Q: What does r2SCAN+rVV10 with HSE06 band edges give for Bi on In's site in In3AlAs4 (space group P-43m) (an ordered alloy, with the pure elements as reservoirs) (remark: not checked against measurements)?
A: The E_form (EF at midgap) is 1.73 eV and the stable charge state q at midgap EF is 1 e.

Task: estimate the r2SCAN with HSE06 band edges result for Be on Ca's site in CaF2 (space group Fm-3m) (in the growth that favours it most, with chemical potentials relative to the elements of -8.53 eV for Be and -10.54 eV for Ca) (remark: not checked against measurements).
Answer: E_form at the VBM (q = 0) 1.93 eV, E_form at the VBM (q = -1) 11.18 eV, E_form at the VBM (q = -2) 19.88 eV and E_form (EF at midgap) 1.93 eV

Task: estimate the DFT-r2SCAN result for gallium-site manganese paired with gallium-site lithium in wurtzite GaN (charge 0, Cs symmetry, local vibrational mode: the 5th highest of 7, in a phonon gap) (remark: its lab check passed, but had no case like this).
Answer: harmonic frequency shift on replacing the defect's ⁷Li with ⁶Li 9.3 cm-1 and ν_harm(¹⁵N) − ν_harm(¹⁴N) for substitution of one N at a distance of 2.00 Å from the defect Li -3.0 cm-1

Q: What does HISS give for an O vacancy near the interface of monoclinic ZrO₂ with its (001) face on amorphous SiO₂ (m-ZrO₂, 3.5 Å from interface 2, 3×Zr coordination) (remark: one site in one model; a nearby site is lower; a lower state of another sort isn't counted; the same calculation in HSE06 missed its lab check)?
A: The ε(+1/0) − E_VBM (monoclinic ZrO₂) is 4.74 eV.

Task: estimate the DFT-r2SCAN result for an O atom (bonded to 4 Zn; 3.20 Å from the defect) at an O vacancy (charge +2; the missing O was bonded to 1 Ga and 3 Zn; nearest metals Zn at 2.0 Å, Zn at 2.4 Å, Zn at 2.6 Å, Ga at 2.6 Å and Zn at 3.0 Å) in amorphous Ga-Zn-O with Ga:Zn = 1:5 (remark: such values missed their lab check; a learned potential made the glass).
Answer: C_Q(¹⁷O) 2.35 MHz and electric field gradient asymmetry parameter 0.55

Q: What does HSE06-D3(BJ)//r2SCAN+rVV10 give for the reaction Si-H* + SiH3Me → Si-SiH2Me* + H2 (ligand exchange on a hydrogen-ended surface) on Si(100)-(2×1) with a monolayer of hydrogen (one H on every dimerized Si) (simulation box cross-sectional area: 1.18 nm2) (remark: not checked against measurements; a lower path may exist; a state may be no true minimum)?
A: The reverse activation energy relative to the adsorbed products is 2.44 eV.

Task: estimate the DD-r2SCAN result for the hydrogen interstitial paired with oxygen-site sulfur in m-HfO₂ (most favourable atomic arrangement for each defect charge) (remark: not checked against measurements).
Answer: ε(+3/+1) − Ev 2.21 eV, pressure coefficient of ε(+3/+1) − EV -15 meV/GPa and d(EC − ET)/dp, +3/+1 level 23 meV/GPa

Q: What does a mean-field microkinetic model on rev-vdW-DF2 (worse than guessing on published processes) give for thermal ALD of CuAl2 on Al/Cu-terminated θ-CuAl2(101) from Cu(hfac)(cod), then Al(C2H5)3 (doses: 10 Pa for 2 s then 100 Pa for 10 s, with 5 s purges, cod: 1,5-cyclooctadiene, hfac: hexafluoroacetylacetonate) (remark: this model missed its lab check; the precursor already loosens a ligand as it lands; the model has no sink for the precursor's carbon, so any that stays limits growth; saturation is unsure, as dense layers rebuild the surface; no growth of CuAl2, with solid C favoured; that may be false, as this functional puts deposition too far uphill)?
A: The net growth per cycle (GPC) of Al at 300 °C is 0.00 atoms/nm², the net growth per cycle (GPC) of Cu at 300 °C is 0.00 atoms/nm², the net growth per cycle (GPC) of Al at 400 °C is 0.00 atoms/nm² and the net growth per cycle (GPC) of Cu at 400 °C is 0.00 atoms/nm².

Task: estimate the DFT-HSE06 result for a silicon vacancy defect paired with silicon-site phosphorus in 4H-SiC (hk configuration on the Si sublattice, M = 3 μB (q = 0) and 2 μB (q = -1), metastable geometry in the -1 charge state) (remark: the spin is unsure; from an extrapolated curve; such barriers missed their lab check, and real ones can be far lower).
Answer: ΔEb for electron capture, q = 0 (classical, from potential energy curves along the configuration coordinate) 1.29 eV

Q: What does DFT-HSE06 give for interstitial Si in alpha-quartz GeO2 (space group P3121) (remark: a lower state may be missing; a charge may not be stable; the guest may have taken a host atom's site; this method missed its lab check on levels)?
A: The emission bandwidth at 300 K for electron capture by a center of charge +3 is 0.75 eV.

Q: What does r2SCAN+rVV10 give for a single Hf adatom on Rh(110) (remark: this method missed its lab check on barriers; the adatom is metastable, as it's lower once it enters or rearranges the surface; the slab's magnetism may be an artefact)?
A: The adatom migration barrier for hopping in the most favourable direction is 0.245 eV, the activation energy for adatom hopping in the second easiest direction is 1.796 eV and the exchange diffusion barrier with a surface atom is 0.343 eV.

Q: What does HSE06 on r2SCAN geometries give for a Ga atom (bonded to 4 O at 1.79 to 1.91 Å) (the lower in coupling of 2 such) in amorphous In-Ga-O with In:Ga = 1:5 (undefected host, quenched structure no. 3) (remark: such values missed their lab check; a learned potential made the glass)?
A: The ⁷¹Ga QCC (C_Q) is -14.9 MHz.

Q: What does rev-vdW-DF2 with HSE06 band edges give for molybdenum-site lead in α-MoTe₂ (chemical potentials referenced to the elemental phases) (remark: not checked against measurements)?
A: The E_form (EF at midgap) is 3.73 eV and the stable charge state q at midgap EF is 0.00 e.

Q: What does LAK on r2SCAN geometries give for a Zn atom (with a share of the trapped electrons; neighbours O at 1.96, 2.07 and 2.26 Å; nearest metal Zn at 2.45 Å; 1.64 Å from the defect) at an O vacancy (charge 0; the missing O was bonded to 4 Zn; nearest metals Zn at 1.6 Å, Zn at 1.8 Å, Zn at 1.8 Å, Zn at 2.9 Å and Zn at 3.1 Å) in amorphous indium gallium zinc oxide with an atomic ratio of In:Ga:Zn = 1:3:6 (remark: such values missed their lab check; a learned potential made the glass)?
A: The zinc-67 quadrupolar coupling C_Q is 22.2 MHz and the electric field gradient asymmetry parameter is 0.83.

Q: What does DFT-r2SCAN give for bulk GaAs (F-43m) in which Sn substitutes for 6.25% of the As (N_Sn = 1.4×10²¹ cm⁻³) (neutral dopants arranged periodically, fixed undoped r2SCAN cell, without spin-orbit interaction) (remark: not checked against measurements)?
A: The E_VBM − EF of the pure host at equal hole concentration with a homogeneous compensating background charge is 0.346 eV.

Task: estimate the HSE06 ΔSCF on r2SCAN geometries result for an yttrium vacancy defect paired with yttrium-site aluminum in cubic Y₂O₃ (space group Ia3̄, No. 206) (charge -3, on the Y site with 6 O at 2.28 Å and the Y site with 6 O at 2.25 to 2.33 Å, atom: O with 3 Y at 2.14 to 2.25 Å, 2.6 Å from the defect) (remark: such values missed their lab check).
Answer: O 1s core-level shift relative to the perfect crystal -1.51 eV

Task: estimate the B3LYP-D4/C-PCM result for the second intermediate in the aqueous cleavage of the Si-N bond of SiF3-N(SiH3)2 (a cluster model of silicon nitride) by acid hydrolysis with H3O⁺ (1 further explicit water, etchant at 1 mol/L, associative path; at this point: adduct).
Answer: Si–N distance to the leaving group 1.921 Å, new Si–O bond length 1.788 Å and angle of the new bond relative to the bond to the leaving group 175 degrees

Task: estimate the r2SCAN+rVV10 result for germanium-site gadolinium in Ge₄SeS₃ (space group P1̄, No. 2) (ordered-alloy cell, site 2i, S coordination number 3, mean interatomic distance to these S atoms 2.44 Å).
Answer: net atomic charge of Gd from Bader analysis, defect charge state +1 1.91 e

Task: estimate the HISS result for fluorine substituting for oxygen in amorphous indium gallium zinc oxide (In:Ga:Zn = 3:2:1) (in place of an O atom that had two Ga neighbors at 1.86 and 1.95 Å and one In neighbor at 2.15 Å) (remark: a learned potential made the glass; not checked against measurements; one site in one model; a lower form exists; includes a lasting rearrangement of the glass).
Answer: Fermi level, counted upwards from the conduction band minimum, at which the ion takes two electrons and parts into a neutral O vacancy and a distant ion (charge +1) 0.72 eV

Q: What does optB86b-vdW give for an AbC-AbC-stacked parallel CaI₂ bilayer (stacking order: bottom → top, anions: uppercase) (remark: not checked against measurements)?
A: The theoretical band gap is 3.70 eV.

Task: estimate the HSE06 on r2SCAN geometries result for an O atom (bonded to 3 In at 2.08 to 2.24 Å) in amorphous indium gallium zinc oxide with an atomic ratio of In:Ga:Zn = 10:1:1 (undefected host, quenched structure no. 5) (remark: such values missed their lab check; a learned potential made the glass).
Answer: C_Q(¹⁷O) 6.32 MHz

Task: estimate the r2SCAN ΔSCF on r2SCAN+rVV10 geometries result for a Si atom (in Cl2HSi; bonded to H and 2 Cl, and to O of the surface) of reacted SiHCl3 (split into Cl2HSi (on Cu and O) and Cl (on Cu)) on bare Cu₂O(111) surface (surface coverage 0.81 nm⁻²) (remark: its lab check passed, but had no case like this; another termination may be more stable; the surface is metastable, as it has a lower form; includes a rearrangement of the slab; other products may be lower; less sure, as electrons probably drifted into a level that the hole pulls down).
Answer: Si 2p3/2 core-level binding energy (CLBE, from the surface's pre-adsorption vacuum level, aligned to one measured peak) 108.08 eV

Task: estimate the DFT-r2SCAN result for an O atom (bonded to 2 In and 2 Zn; 2.61 Å from the defect) at an O vacancy holding two H (charge 0; as two H on metals; the missing O was bonded to 3 In and 1 Zn; nearest metals Zn at 1.9 Å, In at 2.1 Å, In at 2.2 Å, In at 2.8 Å and In at 3.0 Å) in amorphous In-Zn oxide (In:Zn = 1:1) (remark: such values missed their lab check; a learned potential made the glass).
Answer: C_Q(¹⁷O) 2.27 MHz and electric field gradient asymmetry parameter 0.55

Task: estimate the ωB97X-D3(BJ) result for the reactant complex of the gas-phase protolysis MoO2(OH)Br + H2O → MoO2(OH)2 + HBr (singlet).
Answer: Mo–Br distance (bond broken in the reaction) 2.44 Å, Mo-Br Mayer bond order (bond broken by the reaction) 0.93, H–O distance (bond broken in the reaction) 0.97 Å, H-O Mayer bond order (bond broken by the reaction) 0.97, Mo–O separation for the bond created by the reaction 2.64 Å and Mayer bond order of the Mo–O bond formed in the reaction 0.20

Task: estimate the optB88-vdW//rev-vdW-DF2 result for CoCp(CO)2 adsorbed on Si-terminated CoSi2(111) precovered with 5.4 CH3 per nm² (slab area 1.49 × 10⁻¹⁴ cm² per cell) (remark: the same calculation in rev-vdW-DF2 missed its lab check on clean surfaces; the surface itself rearranges).
Answer: adsorbate binding energy (negative = attractive) -1.33 eV and change in adsorption energy relative to the clean surface (positive = weaker binding) 0.00 eV

Task: estimate the PBEsol on r2SCAN+rVV10 geometries result for the MoSi₂(110)/w-AlN(0001)/MoSi₂(110) heterostructure under short-circuit boundary conditions (8 cation planes thick, tetragonal MoSi2 strained to fit the film, abrupt single-domain model, polarized from bottom to top, with one N vacancy in the outermost layer at the top interface, one per 75 Å², neutral cell) (remark: not checked against measurements; an electrode reconstructed).
Answer: formation energy of a vacancy with respect to N₂ at 0 K, without correction 3.20 eV

Task: estimate the r2SCAN + T-matrix and Boltzmann transport result for gallium-site iridium in zincblende GaAs (neutral defects at 1e20 cm⁻³) (remark: this method missed its lab check; rough, as its electronic state depends on the k-points; rough, as its distortion may be an artifact of one k-point).
Answer: drop in κ_lat at T = 300 K 65 % and additional thermal resistivity at 300 K 44 m K/kW

Task: estimate the r2SCAN+rVV10 on rev-vdW-DF2 geometries result for an ordered monolayer of the aminosilane C12H29NSi (O-H* + R-SiMe2(NMe2) → O-SiMe2R* + HNMe2, R = octyl) on hydroxylated (11̄02) surface of α-Al₂O₃, with 4.1 terminal and 4.1 bridging OH per square nanometre (2.74 × 10¹⁴ molecules/cm², 2 per cell) (remark: this kind of calculation missed its lab check; such changes were mostly too negative).
Answer: coating-induced vacuum level shift without band bending 0.19 eV

Task: estimate the ωB97X-D3(BJ) result for the bimolecular gas-phase insertion step SiCl₂ + Pt(CH₃)₂(CO)₂ → Pt(SiCl₂CH₃)(CH₃)(CO)₂.
Answer: Hirshfeld charge on Pt in the product 0.18 e and Hirshfeld charge on Si in the product 0.21 e

Task: estimate the RPBE on r2SCAN geometries result for dissolved Mn in HfB2 (space group P6/mmm) (rich limits set by the pure elements or spontaneous vacancies, ignoring other compounds) (remark: the same calculation in r2SCAN missed its lab check; may not be converged with the cell's size; this route is in doubt).
Answer: Q (V_Hf mechanism, equilibrium, Hf-rich, from the most stable site) 9.49 eV and B-rich equilibrium activation enthalpy of diffusion via V_Hf, with its most stable site as the zero of energy 6.55 eV

Q: What does r2SCAN+rVV10 give for a top Sn atom (originally bonded to 5 O) carrying 1 SCH3 (the surface has 1 H on its O atoms) on bare (110) surface of rutile SnO₂ (periodic surface cell, 1.29 nm² in area) (remark: sensitive to the slab's thickness)?
A: The Bader charge of the Sn atom is 2.40 e, the total net charge on the ligands (Bader) is -0.39 e, the Δz of the Sn atom (positive outward) is 0.23 Å, the shortest surface bond of the Sn atom is 2.08 Å and the number of surface bonds retained by the Sn atom is 5.

Task: estimate the rev-vdW-DF2 result for the reaction Al(C2H5)2(Cp)* → Al(C2H5)(Cp)* + C₂H₅* on Al/Ru-terminated RuAl(110).
Answer: breaking Al-C bond distance at the TS 2.49 Å, rigid-slab imaginary frequency at the first-order saddle point, given as a positive number 90 cm-1, net QTAIM charge on the adsorbate in the transition state -0.25 e and ZPE correction to Ea,fwd 0.01 eV